Calculated properties

PBE gives A15 Nb3Ga in Pm-3n a lattice constant a of 5.175 Å. In experiments on Nb3Ga (Pm-3n), a = 5.17 Å (arc-melted, annealed). LDA gives the neutral point defect In$_\text{Ga}$ in InGaSSe in P$\bar{6}$m2, hexagonal (32-atom supercell, referenced to the pure elements) (remark: doubtful: it includes the strain energy of another functional's geometry) a formation energy of 0.16 eV. PBEsol predicts that the (110) surface plane of Heusler LiAg$_{2}$Sn in Fm$\bar{3}$m, cubic (9.3 Å slab) has a surface energy of 0.73 J/m². PBE gives cubic antiperovskite Ca$_{3}$SiO a lattice constant a of 4.713 Å, a density of 2.606 g/cm³, a mean distance to the nearest neighbour of 2.552 Å and a mean distance from Si to its 12 nearest neighbours of 3.333 Å.